Calculated properties

compound; system; functional; remark; Ru 3d5/2 core-level binding energy relative to E_F (calibrated against one experimental peak) [eV]; ΔBE(Ru 3d5/2) vs. the substrate peak [eV]
adsorbate-free Ru(0001); "surface Ru atom (bonded to 9 Ru, and to Si of the adsorbate; level with the adsorbate-free surface's top heavy atom) beside the adsorbed product of the step SiH3(NiPr2) → SiH3* + NiPr2*, adsorbed at a surface density of 0.99 × 10¹⁴ per cm²"; PBEsol ΔSCF on r2SCAN+rVV10 geometries; "its lab check passed, but had no case like this; the product may have lower forms"; 279.61; -0.38